DFT results

PBEsol ΔSCF on HSE06 geometries run on a-ZrO₂-coated a-Al₂O₃, Zr atom (bonded to 6 O at 1.94 to 2.64 Å; 2.1 Å from the defect's centre; 4.6 Å into the amorphous ZrO2 from the interface) at an O vacancy (charge +1; spin moment 1 μB; 5.7 Å into the amorphous ZrO2 from the interface) in a stack (remark: atoms' shifts narrowly missed their lab check; one small model of the interface; the mean of any spin-split line; includes a move of the unpaired electrons, which photoemission may not show) finished: core-level Zr 3d binding-energy shift (relative to the mean line inside the amorphous ZrO2 without the defect) = -0.30 eV
PBEsol ΔSCF on r2SCAN geometries run on zircon-type O₄SiZr, vacancy–hydrogen complex (Va_Zr–Hᵢ), charge -3, atom: Zr with 8 O at 1.98 to 2.44 Å, 3.5 Å from the defect (remark: such values missed their lab check, which had only other elements) finished: core-level Zr 3d binding-energy shift (relative to the perfect crystal) = -1.14 eV
HSE06 ΔSCF run on Hf₀.₅Zr₀.₅O₂ on SiO₂/Si(001), Zr atom (bonded to 6 O at 1.98 to 2.21 Å; 4.4 Å from the defect's centre; 4.9 Å into the amorphous Hf0.5Zr0.5O2 from the SiO2/Hf0.5Zr0.5O2 interface nearest the channel's upper face) at interstitial H (charge +1; 4.9 Å into the amorphous Hf0.5Zr0.5O2 from the SiO2/Hf0.5Zr0.5O2 interface nearest the channel's upper face) in a stack (remark: atoms' shifts narrowly missed their lab check; one small model of the interface; without the defect, a final state kept from drawing electrons into an empty level; a final state kept from drawing electrons into an empty level) finished: core-level Zr 3d binding-energy shift (relative to the same atom without the defect) = 0.07 eV
r2SCAN ΔSCF run on HfO₄Zr [Pc, No. 7], fluorine–strontium complex (F_O–Sr_Hf), polar orthorhombic phase, Hf and Zr in alternate (001) planes, charge -1, on the O site with 2 Hf at 2.04 to 2.13 Å and 1 Zr at 2.17 Å, atom: Zr with 6 O at 2.03 to 2.32 Å and 1 F at 2.15 Å, 2.1 Å from the defect (remark: such values missed their lab check, which had only other elements) finished: core-level Zr 3d binding-energy shift (relative to the perfect crystal) = 0.00 eV, initial-state part of the Zr 3d shift (relative to the perfect crystal) = -0.03 eV, final-state (screening) part of the Zr 3d shift (relative to the perfect crystal) = 0.03 eV
PBEsol ΔSCF on r2SCAN geometries run on monoclinic ZrO2 [P21/c], Sc on Zr's site next to a vacancy of O, charge -1, on the O site with 4 Zr at 2.15 to 2.27 Å, atom: Zr with 6 O at 2.07 to 2.23 Å, 2.2 Å from the defect (remark: such values missed their lab check, which had only other elements) finished: core-level Zr 3d binding-energy shift (relative to the perfect crystal) = -1.06 eV
HSE06 ΔSCF on r2SCAN geometries run on wurtzite AlN [P63mc], Be on Al's site next to Zr on Al's site, charge 0, atom: Zr with 5 N at 2.01 to 2.75 Å, part of the defect (remark: such values missed their lab check, which had only other elements) finished: core-level Zr 3d binding-energy shift (relative to Zr on Al's site at charge +1) = -0.62 eV
HSE06 ΔSCF run on o-Hf₀.₅Zr₀.₅O₂(100) on a-SiO₂, Zr atom (bonded to 6 O at 2.04 to 2.43 Å and 1 Zr at 3.28 Å; 2.0 Å from the defect's centre; 4.2 Å into the orthorhombic Hf0.5Zr0.5O2 from the interface) at an O vacancy (charge -2; 5.9 Å into the orthorhombic Hf0.5Zr0.5O2 from the interface) in a stack (remark: atoms' shifts narrowly missed their lab check; one small model of the interface; the alloy is an ordered stand-in) finished: core-level Zr 3d binding-energy shift (relative to the mean line inside the orthorhombic Hf0.5Zr0.5O2 without the defect) = -2.55 eV
HSE06 ΔSCF on r2SCAN geometries run on monoclinic HfO2 [P21/c], La on Hf's site next to Zr on Hf's site, charge -1, atom: Zr with 7 O at 1.97 to 2.26 Å, part of the defect (remark: such values missed their lab check, which had only other elements) finished: core-level Zr 3d binding-energy shift (relative to Zr on Hf's site at charge 0) = -0.37 eV